Computed values

formula; symmetry; system; theory; remark; surface energy [J/m²]
As4Te4(10-2); P2_1/c; -; r²SCAN+rVV10; -; 0.2
Ca2NF(10-17); R-3m; -; r²SCAN; -; 0.8
Hf4Ta3(11-23); P6/mmm; -; r²SCAN; perhaps lowered by a distortion; 1.9
Co7Zn(111); Fm-3m; -; r²SCAN; -; 2.1
As2Te3(110); Ia-3; -; r²SCAN+D4; -; 0.4
Al2SiSe(110); I-42d; -; r²SCAN; -; 0.8
PtSe; P42/mmc; (110) surface; r²SCAN; -; 0.8
Mn3Ge; Pm-3n; (210) surface; r²SCAN; -; 1.2
Ca4P2Te(100); I-42d; -; r²SCAN+rVV10; may be polar; 1.0
Mn4IrGa; P21/m; (211) surface; r²SCAN; -; 1.5
AlBrF4(100); P2_1/c; -; r²SCAN; may be polar; 1.0
ScHfFe6(10-10); P-6m2; -; r²SCAN; -; 2.2
Sc4Zr5S9(10-12); P-6m2; -; r²SCAN+rVV10; -; 1.6
CdI2Cl3(001); P-1; -; r²SCAN+rVV10; may be polar; 0.2
Pb2ScRuO6; C2/m; (11-1) surface; r²SCAN; -; 0.8
TiTa2W2B4C3(20-21); P-6m2; -; GGA-PBEsol; -; 3.9